| Formula | Space group | Theory | Formation energy from the elements [eV/atom] |
|---|---|---|---|
| beryllium phosphide (Be3P2) | P4_2/nmc | r2SCAN | -0.33 |
| NiIrGa | P3m1 | r2SCAN | -0.29 |
| Zn2CdCs2S4 | C2/m | r2SCAN+rVV10 | -1.12 |
| WGd2NaO6 | C2/m | r2SCAN+U | -2.94 |
| Zn3AuNa2 | R-3m | r2SCAN | -0.19 |
| Ga2Pd2Sr | P4/nmm | r2SCAN | -0.75 |
| Al6Cu6Y | Immm | r2SCAN | -0.39 |
| MgPt2 | Pnma | r2SCAN | -0.70 |